DFT results

PBEsol run on Hf3Si3N8 (space group Imm2) finished: formation energy = -1.23 eV per atom
PBE run on γ-CuBr (space group F-43m) finished: formation energy = -0.31 eV per atom; vs experiment: formation enthalpy -105 kJ/mol (single crystal, 298.15 K)
MACE-MPA-0 (machine-learned potential) run on lutetium niobate (space group P21) finished: formation energy = -3.24 eV per atom
PET-OMAD-S (machine-learned potential) run on Bi2Sb4Se3Te6 (space group C2/m) (remark: doubtful: it includes the strain energy of another functional's geometry) finished: formation energy = -0.23 eV per atom
PBEsol run on Ga2Al3As5 (space group R3m) (remark: doubtful: it includes the strain energy of another functional's geometry) finished: formation energy = -0.38 eV per atom
PBE+D3(BJ) run on Zn2GeSiN4 (space group Pc) (remark: doubtful: it includes the strain energy of another functional's geometry) finished: formation energy = -0.58 eV per atom
PBEsol run on Sn3Ge4C3 (space group Cm) (remark: doubtful: it includes the strain energy of another functional's geometry) finished: formation energy = 0.62 eV per atom
LDA run on TiCo6Si3Ge3 (space group P3m1) (remark: doubtful: it includes the strain energy of another functional's geometry) finished: formation energy = -0.55 eV per atom